HSE06-D3(BJ)//r2SCAN+rVV10 gives the reaction PH2* + H* → PH* + H2(g) (elimination from an adsorbed fragment; the group's H leaves with the other site's H, and its P atom bonds to that site) at neighbouring atoms of two dimers in one row (Si-PH2 and Si-H) on H/Si(001)-(2×1), H-covered everywhere but the reaction site (surface cell area 2.36 nm²) (remark: not checked against measurements) a forward activation energy of 2.42 eV and a reverse activation barrier measured from the adsorbed final state of 0.83 eV.
optB88-vdW//r2SCAN+rVV10 gives the reaction OH* + Si(nBu)(OH)3 → C4H11O3Si* + H2O (Si(nBu)(OH)3 = butyltrihydroxysilane) on amorphous SiO₂ with 4.1×10¹⁴ OH/cm² (1.45 nm² surface unit cell) (remark: r2SCAN+rVV10 missed its lab check on barriers; one patch of a glass that a learned potential made; the adsorbed and transition states count from slightly different forms of the surface; the reference surface relaxed to a lower form; the slab has a lower form) a surface reaction barrier starting from the adsorbed state of 1.51 eV.